DFT results

Calculations on an O atom (bonded to 1 Ga and 3 Zn at 1.90 to 2.02 Å) in underdense amorphous InGaZnO4 of density 5.24 g/cm³ (defect-free, quenched sample 5) with r2SCAN with semicore states (remark: such values missed their lab check; a learned potential made the glass) yield a C_Q(¹⁷O) of 2.35 MHz.